Crystal, Space group, System, Functional, Remark, Result, measured
tetragonal Zn2AcPN4, I-42m, -, r2SCAN+rVV10, -, formation energy -0.87 eV/atom, -
tetragonal Zn4AgHf, P4/mmm, -, HSE12, -, density of states within about 0.2 eV of the Fermi level 0.266 states/eV per atom, -
tetragonal GaInCu2S4, I-4, -, r2SCAN, -, lowest optical phonon at the zone centre (negative if imaginary) 75.95 cm⁻¹; mean lattice thermal conductivity at 300 K 7.864 W/(m K); lattice thermal conductivity across the c axis at 300 K 7.821 W/(m K); lattice thermal conductivity along the c axis at 300 K 7.952 W/(m K); mean lattice thermal conductivity at 300 K with a single isotope of each element 7.898 W/(m K), -
tetragonal In2MgSe4, I-42m, -, WC, -, formation energy -0.71 eV/atom, -
monoclinic Zn2CdMgS4, Cm, -, PBEsol, -, hole mass (harmonic mean over directions) 0.422 m_e; shear modulus (Hill average) 24.34 GPa; Young's modulus (Hill average) 65.24 GPa; highest zone-centre vibration of the computed cell 350.7 cm⁻¹; energy of mixing from CdZnS2 and MgZnS2 in the Cm structure 0.331 meV/atom; Poisson's ratio (Hill average) 0.340, -
Sc2PtPd, Fm-3m, -, SG4, -, lowest optical phonon at the zone centre (negative if imaginary) 71.87 cm⁻¹, -
triclinic Tl2SiSe3, P-1, -2.4% (001) biaxial strain, HSE06, -, computed band gap 2.19 eV, unstrained Tl2SiSe3 (phase not stated): band gap = 2.1 eV
orthorhombic Ga3AlAsBi3, Pmm2, -, PBEsol, without LO-TO splitting, highest zone-center phonon 306 cm-1, -